First-principles data

When ZnMgO2 (Pmn2_1, No. 31) (+2% biaxial strain in the (001) plane (hexagonal {0001})) is calculated with PBE, the theoretical largest E_g near the Fermi energy is 2.035 eV and the theoretical energy gap between occupied and unoccupied states is 2.035 eV. In the lab, Mg0.5Zn0.5O (alloy) shows a band gap of 4.5 eV (film, metastable solid solution).